Computed values

Calculations on hexagonal YSi2(10-11) on tetragonal BaZrN2(001), lattice match 2 with r²SCAN+rVV10 (remark: this method failed a lab check: work of separation) yield an ideal work of separation of 0.538 J/m2.
Calculations on cubic YB12(100) on cubic SrO(100) with r²SCAN+rVV10 (remark: this method failed a lab check: work of separation) yield an ideal work of separation of 1.84 J/m2.
With r²SCAN+rVV10 with HSE06 band edges, we obtain for the interface between Ni(001) and YTaO4(−111) (M′-fergusonite structure) a φBn of 1.90 eV.
Calculations on hexagonal TaSi2(10-10) on cubic GaAs(110) with r²SCAN+rVV10 yield a minimum atom–atom distance between film and substrate of 2.44 angstrom and an interface dipole potential step ΔV of -0.861 eV.
Calculations on Pm-3m Sc3InN(110) on Fm-3m TaN(100), fit 2 with r²SCAN+rVV10 yield an ideal work of separation of 2.16 J/m2, a minimum atom–atom distance between film and substrate of 2.14 angstrom and a ΔΦ (film relative to the substrate) of -0.280 eV.
With r²SCAN+rVV10, we obtain for monolayer BiOCl stacked on monolayer MoSeS an areal binding energy of 13.9 meV Å⁻², an interlayer spacing of 3.32 angstrom and a potential step due to the interface dipole of -0.0658 eV.
With r²SCAN+rVV10, we obtain for cation-ordered rock-salt Li3NbO4(110) on cubic CdS(110) an ideal work of separation of 0.538 J/m2, a minimum atom–atom distance between film and substrate of 2.24 angstrom and an interface dipole potential step ΔV of -0.866 eV.
Calculations on Pca21 HfO2(100) on P-3m1 Ge2As2Te5(0001) with r²SCAN+rVV10 with HSE06 band edges yield a valence-band edge of the film above that of the substrate of -3.15 eV and a conduction-band edge of the film above that of the substrate of 2.44 eV.